Simulation summary

r²SCAN run on tetragonal ordered Ta1.5Nb0.5Fe in No. 123 finished: unscreened intraband plasma energy = 4.44 eV, smallest principal value of unscreened ħω_p = 2.09 eV, lowest plasmon energy = 21.07 eV, −ε′/ε″ (633 nm) = 0.19, fraction of incident sunlight absorbed by an opaque specimen = 36 %, visible light transmittance of a 10 nm film = 21 %
r²SCAN run on hexagonal RhPtZn4Si2 in No. 187 finished: unscreened intraband plasma energy = 5.34 eV, smallest principal value of unscreened ħω_p = 1.97 eV, lowest plasmon energy = 17.60 eV, fraction of incident sunlight absorbed by an opaque specimen = 48 %, visible light transmittance of a 10 nm film = 28 %, hyperbolic window width = 0.33 eV
r²SCAN run on Mg5Zn3 in Cmmm finished: unscreened intraband plasma energy = 7.45 eV, smallest principal value of unscreened ħω_p = 7.36 eV, lowest plasmon energy = 11.64 eV, −ε′/ε″ (633 nm) = 1.8, fraction of incident sunlight absorbed by an opaque specimen = 14 %, visible light transmittance of a 10 nm film = 17 %
r²SCAN run on monoclinic La3Ru2Si4 in No. 12 finished: unscreened intraband plasma energy = 2.69 eV, smallest principal value of unscreened ħω_p = 2.04 eV, lowest plasmon energy = 14.73 eV, fraction of incident sunlight absorbed by an opaque specimen = 49 %, visible light transmittance of a 10 nm film = 31 %, hyperbolic window width = 0.00 eV
r²SCAN run on tetragonal Sc4PS4 in No. 87 finished: unscreened intraband plasma energy = 3.01 eV, lowest plasmon energy = 1.05 eV, optical transparency window width ΔE above the plasmon = 0.00 eV, fraction of incident sunlight absorbed by an opaque specimen = 68 %, visible light transmittance of a 10 nm film = 52 %, hyperbolic window width = 0.00 eV
r²SCAN run on tetragonal CaZnGa6 in No. 123 finished: unscreened intraband plasma energy = 5.62 eV, smallest principal value of unscreened ħω_p = 3.62 eV, lowest plasmon energy = 13.91 eV, −ε′/ε″ (633 nm) = 0.19, fraction of incident sunlight absorbed by an opaque specimen = 30 %, visible light transmittance of a 10 nm film = 18 %
r²SCAN run on monoclinic Y3CuSe2 in No. 12 finished: unscreened intraband plasma energy = 2.21 eV, smallest principal value of unscreened ħω_p = 1.89 eV, lowest plasmon energy = 15.13 eV, −ε′/ε″ (633 nm) = 0.06, fraction of incident sunlight absorbed by an opaque specimen = 54 %, visible light transmittance of a 10 nm film = 56 %
r²SCAN run on tetragonal Ba2Cu4BiSb3 in No. 115 finished: unscreened intraband plasma energy = 4.46 eV, smallest principal value of unscreened ħω_p = 2.24 eV, lowest plasmon energy = 11.96 eV, fraction of incident sunlight absorbed by an opaque specimen = 49 %, visible light transmittance of a 10 nm film = 32 %, hyperbolic window width = 0.27 eV
r²SCAN run on rhombohedral Sc3MoRu4 in No. 166 finished: unscreened intraband plasma energy = 4.42 eV, lowest plasmon energy = 11.27 eV, fraction of incident sunlight absorbed by an opaque specimen = 41 %, visible light transmittance of a 10 nm film = 14 %, hyperbolic window width = 0.00 eV, avg. Im ε_inter for λ from 800 to 2500 nm = 28
r²SCAN run on hexagonal SrRh6SiBi3 in No. 187 finished: unscreened intraband plasma energy = 3.11 eV, smallest principal value of unscreened ħω_p = 2.90 eV, lowest plasmon energy = 15.40 eV, fraction of incident sunlight absorbed by an opaque specimen = 43 %, visible light transmittance of a 10 nm film = 20 %, hyperbolic window width = 0.00 eV
r²SCAN run on tetragonal MnCoPt2 in No. 123 finished: unscreened intraband plasma energy = 4.83 eV, −ε′/ε″ (633 nm) = 0.02, fraction of incident sunlight absorbed by an opaque specimen = 37 %, visible light transmittance of a 10 nm film = 14 %, avg. Im ε_inter for λ from 800 to 2500 nm = 34
r²SCAN run on orthorhombic Hf6ZnIn5 in No. 65 finished: unscreened intraband plasma energy = 4.88 eV, smallest principal value of unscreened ħω_p = 3.69 eV, lowest plasmon energy = 14.18 eV, fraction of incident sunlight absorbed by an opaque specimen = 46 %, visible light transmittance of a 10 nm film = 29 %, hyperbolic window width = 0.00 eV
r²SCAN run on orthorhombic YAuSi in No. 47 finished: unscreened intraband plasma energy = 4.39 eV, smallest principal value of unscreened ħω_p = 3.71 eV, lowest plasmon energy = 13.82 eV, fraction of incident sunlight absorbed by an opaque specimen = 49 %, visible light transmittance of a 10 nm film = 34 %, hyperbolic window width = 0.00 eV
r²SCAN run on La2Ni3AgGa4 in P-4m2 finished: unscreened intraband plasma energy = 4.18 eV, smallest principal value of unscreened ħω_p = 3.13 eV, lowest plasmon energy = 13.05 eV, −ε′/ε″ (633 nm) = 0.48, fraction of incident sunlight absorbed by an opaque specimen = 37 %, visible light transmittance of a 10 nm film = 34 %
r²SCAN run on orthorhombic Sc2Cu2Ge3 in No. 63 finished: unscreened intraband plasma energy = 2.86 eV, smallest principal value of unscreened ħω_p = 1.70 eV, lowest plasmon energy = 16.37 eV, fraction of incident sunlight absorbed by an opaque specimen = 47 %, visible light transmittance of a 10 nm film = 20 %, hyperbolic window width = 0.00 eV
r²SCAN run on cubic CoRuGaSi in No. 216 finished: unscreened intraband plasma energy = 4.56 eV, lowest plasmon energy = 20.95 eV, fraction of incident sunlight absorbed by an opaque specimen = 47 %, visible light transmittance of a 10 nm film = 27 %, avg. Im ε_inter for λ from 800 to 2500 nm = 25
r²SCAN run on TaV2W3Mo6 in Cmmm finished: unscreened intraband plasma energy = 6.47 eV, smallest principal value of unscreened ħω_p = 6.02 eV, lowest plasmon energy = 10.86 eV, −ε′/ε″ (633 nm) = 0.08, fraction of incident sunlight absorbed by an opaque specimen = 34 %, visible light transmittance of a 10 nm film = 16 %
r²SCAN run on tetragonal CrZn12 in No. 139 finished: unscreened intraband plasma energy = 5.56 eV, smallest principal value of unscreened ħω_p = 5.02 eV, lowest plasmon energy = 12.29 eV, −ε′/ε″ (633 nm) = 0.23, fraction of incident sunlight absorbed by an opaque specimen = 28 %, visible light transmittance of a 10 nm film = 10 %
r²SCAN run on TiPd4Al in C2/m finished: unscreened intraband plasma energy = 4.32 eV, smallest principal value of unscreened ħω_p = 3.78 eV, fraction of incident sunlight absorbed by an opaque specimen = 42 %, visible light transmittance of a 10 nm film = 22 %, hyperbolic window width = 0.00 eV, avg. Im ε_inter for λ from 800 to 2500 nm = 35
r²SCAN run on Sr3ZnGa2 in Cmmm finished: unscreened intraband plasma energy = 4.91 eV, smallest principal value of unscreened ħω_p = 4.78 eV, lowest plasmon energy = 10.60 eV, −ε′/ε″ (633 nm) = 0.79, fraction of incident sunlight absorbed by an opaque specimen = 33 %, visible light transmittance of a 10 nm film = 38 %
r²SCAN run on tetragonal Ta2RuB2 in No. 127 finished: unscreened intraband plasma energy = 4.20 eV, smallest principal value of unscreened ħω_p = 3.86 eV, fraction of incident sunlight absorbed by an opaque specimen = 42 %, visible light transmittance of a 10 nm film = 21 %, hyperbolic window width = 0.00 eV, avg. Im ε_inter for λ from 800 to 2500 nm = 40
r²SCAN run on orthorhombic Mg2Ag3Au3 in No. 71 finished: unscreened intraband plasma energy = 7.08 eV, smallest principal value of unscreened ħω_p = 6.84 eV, −ε′/ε″ (633 nm) = 2.7, fraction of incident sunlight absorbed by an opaque specimen = 18 %, visible light transmittance of a 10 nm film = 42 %, hyperbolic window width = 0.00 eV
r²SCAN run on orthorhombic Sr3Rh4Sb4 in No. 71 finished: unscreened intraband plasma energy = 2.81 eV, smallest principal value of unscreened ħω_p = 1.97 eV, lowest plasmon energy = 13.40 eV, −ε′/ε″ (633 nm) = 0.20, fraction of incident sunlight absorbed by an opaque specimen = 49 %, visible light transmittance of a 10 nm film = 41 %
r2SCAN+rVV10 run on monoclinic La4SnPSe2 in No. 10 finished: unscreened intraband plasma energy = 3.06 eV, lowest plasmon energy = 11.92 eV, fraction of incident sunlight absorbed by an opaque specimen = 66 %, visible light transmittance of a 10 nm film = 51 %, hyperbolic window width = 0.00 eV, avg. Im ε_inter for λ from 800 to 2500 nm = 6.1